Simulation summary

## wurtzite aluminium nitride in P6₃mc, #186, C_{N}-V_{N} complex, in the lowest-lying minimum on its diffusion path
GGA-PBEsol results
remark: a rival form or path lies close; not checked against measurements
relaxation volume (charge +2, Fermi level at the valence band top): 11.6 Å³
relaxation volume (charge +2, Fermi level at the conduction band bottom): 24.8 Å³

## monoclinic indium gallium zinc oxide in P2/m, #10, Li_{Zn}-N_{O} complex, ordered-cation model, ground-state structure for each q
DD-r2SCAN results
remark: the pair may not be bound; not checked against measurements
relaxation volume (charge -2, Fermi level at the valence band top): -2.1 Å³
relaxation volume (charge -2, Fermi level at the conduction band bottom): -9.4 Å³
slope of the formation energy with tensile biaxial strain in the (001) plane (charge -2, Fermi level at the valence band top): -139 meV/%
slope of the formation energy with tensile strain under uniaxial stress along [100] (charge -2, Fermi level at the valence band top): -19 meV/%

## hexagonal zinc monoxide in P6₃mc, #186, V_O at the (101̄0) IDB*, net charge 0 e
r²SCAN results
relaxation volume (far from the fault): -10.1 Å³

## rutile tin(IV) oxide in P4₂/mnm, #136, V_{O} defect, lowest-energy configuration for each charge state
HSE results
remark: not checked against measurements
relaxation volume (charge +2, Fermi level at the valence band top): 1.4 Å³
relaxation volume (charge +2, Fermi level at the conduction band bottom): 19.0 Å³
slope of the formation energy with tensile biaxial strain in the (001) plane (charge +2, Fermi level at the valence band top): 27 meV/%
slope of the formation energy with tensile strain under uniaxial stress along [100] (charge +2, Fermi level at the valence band top): 6 meV/%

## orthorhombic titanium disilicide in Cmcm, #63, oxygen trapped by the silicon vacancy, minimum-energy V_Si site, local environment of O: 1 Si, 2 Ti
r²SCAN results
remark: rough, from a coarse k-mesh
relaxation volume: 1.9 Å³

## zinc-blende indium monophosphide in F4̄3m, #216, Cu_{In} defect, lowest-energy configuration for each charge state
r²SCAN results
relaxation volume (charge -2, Fermi level at the valence band top): -17.8 Å³
relaxation volume (charge -2, Fermi level at the conduction band bottom): -45.2 Å³
slope of the formation energy with tensile biaxial strain in the (001) plane (charge -2, Fermi level at the valence band top): 69 meV/%
slope of the formation energy with tensile strain under uniaxial stress along [110] (charge -2, Fermi level at the valence band top): 34 meV/%

## rock-salt titanium(III) nitride, Ta_{Ti}-V_{Ti} complex, in the lowest-lying minimum on its diffusion path
GGA-PBEsol results
remark: not checked against measurements
relaxation volume: -0.5 Å³

## θ-Al2O3 in C2/m, vacancy of Al next to a vacancy of O, in its lowest form at each charge
HSE results
remark: not checked against measurements
relaxation volume (charge 0): -3.3 Å³

## 4H-carborundum, Co_{Si} defect, lowest-energy configuration for each charge state
DD-r2SCAN results
remark: not checked against measurements
relaxation volume (charge 0): 1.6 Å³
slope of the formation energy with tensile biaxial strain in the (001) plane (charge 0): 32 meV/%
slope of the formation energy with tensile strain under uniaxial stress along [100] (charge 0): 13 meV/%

## β-gallium sesquioxide in C2/m, #12, Sn_{Ga}-V_{Ga} complex, in the lowest-lying minimum on its diffusion path
GGA-PBEsol results
remark: depends on the cell's size; not checked against measurements
relaxation volume (charge -2, Fermi level at the valence band top): 8.2 Å³
relaxation volume (charge -2, Fermi level at the conduction band bottom): -6.4 Å³

## zircon-type hafnium(IV) silicate, B_{Si}-V_{O} complex, lowest-energy configuration for each charge state
HSE results
remark: not checked against measurements
relaxation volume (charge 0): -5.1 Å³

## wurtzite GaN, Tc on Ga's site, in its lowest form at each charge
HSE results
remark: not checked against measurements
relaxation volume (charge +1, Fermi level at the valence band top): 3.4 Å³
relaxation volume (charge +1, Fermi level at the conduction band bottom): 9.5 Å³
slope of the formation energy with tensile biaxial strain in the (001) plane (charge +1, Fermi level at the valence band top): -116 meV/%
slope of the formation energy with tensile strain under uniaxial stress along [100] (charge +1, Fermi level at the valence band top, minimum over orientations): -48 meV/%
slope of the formation energy with tensile strain under uniaxial stress along [100] (charge +1, Fermi level at the valence band top, maximum over orientations): -35 meV/%